Computed values

compound; symmetry; theory; cohesive energy by diffusion Monte Carlo [eV per atom]; measured
BaB4O7; Pmn21; diffusion Monte Carlo on cohesion (with LDA's fixed nodes); 6.62; -
ClO2F; P212121; diffusion Monte Carlo on cohesion (with LDA's fixed nodes); 1.94; -
AlO(NO3); I-4; diffusion Monte Carlo on cohesion (with LDA's fixed nodes); 4.56; -
CO2; Pa-3; diffusion Monte Carlo on cohesion (with LDA's fixed nodes); 5.73; -
Cs2SrTe2; Ibam; diffusion Monte Carlo on cohesion (with LDA's fixed nodes); 3.06; -
Be2SiO4; I-42d; diffusion Monte Carlo on cohesion (with LDA's fixed nodes); 6.20; -
NaLiS; P4/nmm; diffusion Monte Carlo on cohesion (with LDA's fixed nodes); 3.31; -
chalcopyrite CuAlS2; I-42d; diffusion Monte Carlo on cohesion (with LDA's fixed nodes); 4.11; -
AlAsO4; I-4; diffusion Monte Carlo on cohesion (with LDA's fixed nodes); 5.20; -
Cs9(CN)2Cl7; P31m; diffusion Monte Carlo on cohesion (with LDA's fixed nodes); 3.77; -
B2O3-I; -; diffusion Monte Carlo on cohesion (with LDA's fixed nodes); 6.73; cohesive energy = 6.4718 eV per atom (hexagonal, 0 K)
Cs4(CN)I3; Cm; diffusion Monte Carlo on cohesion (with LDA's fixed nodes); 3.55; -
gamma-Sb2O3; -; diffusion Monte Carlo on cohesion (with LDA's fixed nodes); 4.10; Sb2O3 (phase not stated): cohesive energy = 4.14 eV per atom (heats of formation)
Sc4C3; I-43d; diffusion Monte Carlo on cohesion (with LDA's fixed nodes); 5.99; -
BrF5; P-1; diffusion Monte Carlo on cohesion (with LDA's fixed nodes); 1.72; -
cubic perovskite BaZrO3; -; diffusion Monte Carlo on cohesion (with LDA's fixed nodes); 6.87; -